Simulation summary

formula; space group; case; theory; remark; result
amorphous InGaZnO4; -; Ga atom (bonded to 4 O at 1.82 to 1.98 Å), defect-free, quenched sample 5; LAK on r2SCAN geometries; "such values missed their lab check; a learned potential made the glass"; ⁷¹Ga C_Q 27.0 MHz
P42/nmc tetragonal Hf₀.₅Zr₀.₅O₂, Ca on 9.38% of cation sites, compensating O vacancies on 4.69% of O sites; -; stress-free, one quasi-random Zr15Hf14Ca3O61 cell; LDA; "the same calculation in r2SCAN+rVV10 missed its lab check; the tetragonal cell is distorted, and is tetragonal only on average; nearer to cubic than to tetragonal"; "mean strain-clamped static permittivity, electronic plus ionic 26.0; lowest principal static dielectric constant at constant strain 23.3; intermediate principal low-frequency dielectric constant at constant strain, ionic plus electronic 25.6; greatest principal value of the static relative permittivity tensor at zero strain change 29.2"
substitutional titanium at the Hf site in the 180° polarization domain wall lying on (010) in Pca2_1 HfO₂; -; with the tetragonal pattern kept and the polar layers in register, charge 0, defect at (0, 0, 0) of the non-polar parent's cell, one defect per 53 Å² of wall; r2SCAN on r2SCAN+rVV10 geometries; not checked against measurements; "defect–domain-wall binding energy (positive = attractive) 0.316 eV; absolute value of the defect energy difference between the two domains 0.000 eV"
θ-Al₂O₃; C2/m; fluorine dopant on an oxygen site (F_O), charge 0, spin 1/2, on the O site with 3 Al at a mean 1.79 Å, about Cs symmetry, nucleus: O with 3 Al at 1.76 to 1.87 Å, 3.05 Å from the atom with the most spin; DD-PBE0 on HSE06 geometries; this charge is never the stable one; "¹⁷O isotropic hyperfine coupling constant -29.4 MHz; anisotropic ¹⁷O hyperfine coupling constant b (A∥ = a + 2b) -3.59 MHz; oxygen-17 quadrupole coupling constant (QCC) 3.26 MHz; atomic spin population (Voronoi partitioning) 0.041 electrons"
alpha-quartz SiO2; P3221; vacancy of O next to interstitial H, charge -1; r2SCAN; such values missed their lab check; "initial-state shift in O 1s core-electron binding energy (ΔCEBE) from its perfect-crystal value, for a single atom 3.2 Å from the defect center -1.07 eV; initial-state shift in O 1s core-electron binding energy (ΔCEBE) from its perfect-crystal value, for a single atom 3.3 Å from the defect center -1.15 eV; initial-state shift in O 1s core-electron binding energy (ΔCEBE) from its perfect-crystal value, for a single atom 3.5 Å from the defect center -0.85 eV"
gas-phase reaction Ni(CO)3(PF3) → Ni(CO)3 + PF3; -; -; PBE0-D3(BJ); -; "d_reactant(Ni-P), leaving ligand 2.098 angstrom; summed Wiberg-Mayer bond order to the departing ligand 0.49; relaxed force constant of the breaking bond 172 N/m; QTAIM charge of the leaving ligand in the reactant 0.02 e; D_e to unrelaxed fragments 157 kJ/mol"
amorphous Ga-Zn oxide (Ga:Zn = 5:1); -; Ga atom (bonded to 4 O at 1.78 to 1.93 Å), defect-free, quenched sample 1; r2SCAN with semicore states; "such values missed their lab check; a learned potential made the glass"; ⁷¹Ga C_Q 28.0 MHz
clean (0001) surface of Ru; -; "reaction SiMe3* → SiMe2* + Me* (further dissociation; following SiMe3(NMe2) → SiMe3* + NMe2*; the grafted Si is bonded to three Ru of the surface), 1.01 nm² cell"; rev-vdW-DF2//r2SCAN+rVV10; not checked against measurements; "ΔE‡ 0.17 eV; reverse barrier 0.37 eV"
a-HfO₂ (6.7 OH/nm²); -; reaction butanal → butanal* (bound by its C and its O), 1.19 nm² cell; optB88-vdW//r2SCAN+rVV10; "r2SCAN+rVV10 missed its lab check on barriers; one patch of a glass that a learned potential made"; "E_TS − E_IS, with the adsorbed state as initial state (IS) 0.43 eV; E_TS − E(separated reactants) -0.81 eV"
zincblende Si₀.₅Ge₀.₅; -; silicon vacancy next to a carbon dopant on a silicon site (V_Si–C_Si), an ordered alloy, net spin 1 μB at charge -1 and 0 μB at charge -2; r2SCAN; "the spin is unsure; the same atoms are lower as another defect; such barriers missed their lab check, and real ones can be far lower"; "Marcus barrier for electron capture in charge state -1 0.04 eV; hole capture barrier from Marcus theory (initial charge state -2) 0.47 eV"
Cu; Fm-3m; Si migration by the vacancy mechanism, on Cu's site, paired with a vacancy of Cu; r2SCAN; not checked against measurements; "E_m (3D) 0.76 eV; energy of the highest solute–vacancy exchange transition state above the lowest-energy solute–vacancy pair 0.76 eV; binding energy of the solute–vacancy pair (positive values mean binding) 0.13 eV"
α-PbO₂-structured TiO₂ with 1 Pb replacing Ti and 1 vacant O site for every 12 formula units; -; lowest arrangement found, stress-free; PBEsol; "the same calculation in r2SCAN+rVV10 missed its lab check; the rutile cell is partly reconstructed; the rutile cell can't hold a distortion that may lower it; the α-PbO2-type cell is partly reconstructed; these methods wrongly put other TiO2 phases below rutile; the α-PbO2-type cell's phonons weren't tested"; relative phase energy E − E(rutile) -44.7 meV per formula unit
gaseous SiF2Br; -; name: bromodifluorosilyl radical; ωB97M-V//ωB97X-D3(BJ); not checked against measurements; "VIE 9.63 eV; vertical electron affinity 1.93 eV; EA_adiab 2.88 eV; vertical electron detachment energy of the anion 3.63 eV"
Ta(CO)3 adsorbed on Si-terminated TaSi2(10-12); -; -; rev-vdW-DF2; this method missed its lab check; formation energy ΔE_f with respect to solid tantalum and gaseous CH₄, H₂O and H₂ 4.11 eV
polar orthorhombic (Pca21) Hf0.5Zr0.5O2 with Al on 6.25% of the cation sites and compensating vacancies on 1.56% of the O sites; -; stress-free, one quasi-random Hf15Zr15Al2O63 cell, single domain, axis 1 the long one and 3 along the polarization as counted from fluorite; r2SCAN+rVV10; not checked against measurements; "piezoelectric stress constant e33 -1.37 C m⁻²; piezoelectric stress constant e31 -1.73 C m⁻²; piezoelectric stress constant e32 -1.68 C m⁻²; piezoelectric stress constant e15 -0.28 C m⁻²; piezoelectric stress constant e24 0.94 C m⁻²"
gaseous InH2(OH); -; name: dihydrido(hydroxo)indium; binary-encounter-Bethe (BEB) theory on Hartree-Fock orbitals with an ωB97M-V threshold; not checked against measurements; "electron-impact ionisation rate coefficient for Maxwellian electrons at kT = 2 eV 1.3e-16 m³/s; electron-impact ionisation rate coefficient for Maxwellian electrons at kT = 3 eV 1.1e-15 m³/s; electron-impact ionisation rate coefficient for Maxwellian electrons at kT = 5 eV 7.9e-15 m³/s; electron-impact ionisation rate coefficient for Maxwellian electrons at kT = 10 eV 4.2e-14 m³/s"
Hf3Si2; P4/mbm; -; rev-vdW-DF2; not checked against measurements; "temperature-dependent free energy of formation evaluated at 200 °C in the harmonic approximation -0.767 eV atom⁻¹; temperature-dependent free energy of formation evaluated at 300 °C in the harmonic approximation -0.764 eV atom⁻¹; temperature-dependent free energy of formation evaluated at 400 °C in the harmonic approximation -0.760 eV atom⁻¹"
CH₂N(C)CHC on Ni-terminated δ-Ni₂Si(100), axes b < a < c; -; -; rev-vdW-DF2; this method missed its lab check; reaction energy to form it from the gases CH₄, NH₃ and H₂ 7.00 eV
bare monoclinic WO3(001); -; ordered monolayer of the carboxylic acid C11H5F17O2 (R-COOH → RCOO* + H*, R = 1H,1H,2H,2H-perfluorodecyl, H* on a surface anion); BEEF-vdW on rev-vdW-DF2 geometries; "this kind of calculation missed its lab check; at one density or more, protons moved, so the layer isn't quite the equation's product"; grafting density σ with the lower energy per molecule (tested at 1.84 and 3.69) 3.69 molecules/nm²
neutral Xe atom interacting with a neutral Pb atom in vacuum; -; lowest electronic state found, head-on collision, by centre-of-mass energy; scalar-relativistic ωB97M-V; "not checked against measurements; lacks spin-orbit coupling, which matters here"; "closest-approach distance at 1 eV 2.610 angstrom; closest-approach distance at 3 eV 2.341 angstrom; closest-approach distance at 10 eV 2.005 angstrom; closest-approach distance at 30 eV 1.682 angstrom; closest-approach distance at 100 eV 1.340 angstrom"
one Ir atom on a perfect, vacancy-free 1T-HfS₂ ML sheet (freestanding); -; -; HSE06+rVV10 on r2SCAN+rVV10 geometries; "not checked against measurements; may not be converged"; permeation barrier across the sheet, referenced to the landing site 2.32 eV
neutral Cl atom interacting with a neutral Pd atom in vacuum; -; lowest electronic state found, relative to the separate atoms; scalar-relativistic LDA; not checked against measurements; "pair potential V(r) at r = 0.25 Å 8317.4 eV; pair potential V(r) at r = 0.3 Å 5524.7 eV; pair potential V(r) at r = 0.35 Å 3822.5 eV; pair potential V(r) at r = 0.4 Å 2661.0 eV; pair potential V(r) at r = 0.45 Å 1906.2 eV; pair potential V(r) at r = 0.5 Å 1402.9 eV"
Hf atom adsorbed on the surface of a freestanding 1T-PtSe₂ monolayer; -; -; HSE06; "the same atoms are lower as another defect; such values missed their lab check"; "donor level (+/0) above E_v 0.20 eV; donor level (+/0) below E_c 1.78 eV; (+1/0) charge transition level relative to the vacuum level -5.93 eV"
otherwise Cl-covered Si(001)-2×1; -; reaction BH3(g) → BH2* + H* (dissociative adsorption) at the two atoms of one dimer (bare Si and bare Si), 2.36 nm² cell; r2SCAN+rVV10; not checked against measurements; E_rxn (product vs. separated reactants) -2.33 eV
the gas-phase ion-pair formation e⁻ + SiCpF3 → SiF3⁻ + Cp⁺ + e⁻; -; -; r2SCAN-D4//ωB97X-D3(BJ); not checked against measurements; 0 K thermochemical threshold energy 9.26 eV
SiCO glass without hydrogen (carbon content 9 at.%, represented by Si₄₂C₁₀O₆₄); -; reaction Si-O + H2 → Si-H + H-O of one molecule with one Si-O bond, at one 1.7 Å bond picked for a low transition state, with the attacked Si bonded to 3 O and 1 C, and the leaving O to 2 Si at an angle of 125° to the bond; rev-vdW-DF2 on r2SCAN+rVV10 geometries; "barely checked against measurements; the glass is a bond-switching model; probably about 0.2 eV too low, to judge by coupled cluster on molecules"; "barrier height ΔE‡ relative to the infinitely separated molecule and glass 1.53 eV; transition-state energy above the molecule's lowest state beside the bond 1.68 eV"
hexagonal GaN; -; nitrogen vacancy next to an iron dopant on a gallium site (V_N–Fe_Ga), charge 0, spin 2, about Cs symmetry, nucleus: Ga with 4 N at 1.92 to 1.96 Å, 3.16 Å from the atom with the most spin, mean of 4 alike; r2SCAN on HSE06 geometries; -; "⁶⁹Ga nuclear quadrupole coupling eQV_zz/h -6.91 MHz; atomic spin population (Voronoi partitioning) 0.009 electrons"
a-AlN; -; reaction Al-N + H2 → Al-H + H-N of one molecule with one Al-N bond, mean over 2 typical bonds; PBE0-D3(BJ) on r2SCAN+rVV10 geometries; "barely checked against measurements; a learned potential made the glass; probably about 0.2 eV too low, to judge by coupled cluster on molecules; the search is unsure in glasses with a metal; many such bonds gave no path; the molecule may have easier ways to react; at some sites the attacked bond doesn't fully break"; barrier height ΔE‡ relative to the infinitely separated molecule and glass 2.23 eV
amorphous indium gallium oxide with an atomic In:Ga ratio of 2:1; -; "In atom (with a share of the trapped electrons; neighbours O at 2.08, 2.12 and 2.22 Å; nearest metal In at 2.79 Å; 1.71 Å from the defect) at an O vacancy (charge 0; the missing O was bonded to 3 In and 1 Ga; nearest metals In at 1.7 Å, In at 2.0 Å, Ga at 2.2 Å, In at 2.7 Å and Ga at 3.3 Å)"; r2SCAN; "a learned potential made the glass; includes a lasting rearrangement of the glass"; Δn_s in the atomic sphere relative to the same atom without the defect 0.17
monoclinic ordered Sc₀.₁₂₅Al₀.₈₇₅N; Cm; iron dopant on an aluminum site (Fe_Al), an ordered alloy, on the 2a site with 4 N neighbours at a mean 1.91 Å; r2SCAN; -; "unpaired-spin count for q = +3 2; unpaired-spin count for q = +2 3; unpaired-spin count for q = +1 4; unpaired-spin count for q = 0 5; unpaired-spin count for q = -1 4; unpaired-spin count for q = -2 3"
dissociation of adsorbed TiI₃ into TiI₂* and I* on Si-terminated C54 TiSi₂(111); -; -; rev-vdW-DF2; -; "d_TS(Ti-I), breaking bond 3.91 angstrom; abs(ν_imag) at the TS, rigid slab 9 cm-1; net charge on the adsorbate at the saddle point (Bader partitioning) -0.08 e; change in forward activation energy on including zero-point energy 0.00 eV"
Mo(110) (bare) against a-Si₃N₄ terminated by NH₂ at 4.3 per nm² and NH at 4.3 per nm²; -; "initial uptake of bis(tert-butylimido)bis(dimethylamido)molybdenum after the inhibitor (dimethylamino)trimethylsilane (100 Pa; a full layer wherever it stays), precursor at 10 Pa"; transition-state theory on optB88-vdW//r2SCAN+rVV10 (no better than guessing on published processes); "r2SCAN+rVV10 missed its lab check on sticking probabilities; first steps on ideal surfaces, not a film's selectivity; one patch of a glass that a learned potential made; the limits are for a further step that takes 1 s or no time; the slab has a lower form; this approach missed its lab check on selectivity; uptake on Mo(110) may be too low"; "lower bound on log10(r_uptake on Mo(110) / r_uptake on Si₃N₄) at 350 °C -10.6; upper limit of log10 of the uptake rate on Mo(110) over that on Si₃N₄ at 350 °C -8.2"